First-principles data

Crystal; Case; Functional; Remark; Result
bare amorphous HfO₂ surface; bis(ethylbenzene)molybdenum adsorbed, A = 1.19 nm², P = 10 Pa; transition-state theory on r²SCAN+rVV10; "crowded by its periodic images; one patch of a glass that a learned potential made"; log10 of the equilibrium fractional coverage by the intact molecule, ignoring reactions (250 °C) -0.4
amorphous SiO2 with 4.1 OH per nm²; "reaction [C8H18O3P]* + Mo(CO)6 → [C8H18O3P]Mo(CO)5* + CO at a full inhibitor layer of octylphosphonic acid (bound by OctPO3H2 + OH* → PC8H18O3* + H2O; 4.1 per nm²), 1.45 nm² cell"; r²SCAN+rVV10; "not checked against measurements; a higher saddle may lie on the way; one patch of a glass that a learned potential made; the slab has a lower form"; "transition-state energy (relative to the separated reactants) 2.70 eV; activation barrier (from the adsorbed state) 3.21 eV"